Sc2Ni3Be14 in R-3m; PET-OMat corrected by r2SCAN; melting enthalpy normalized to the cold crystal's volume 2.90 kJ/cm³
Hf5CuSb3 in P63/mcm; PET-MAD corrected by r2SCAN; melting enthalpy normalized to the cold crystal's volume 2.00 kJ/cm³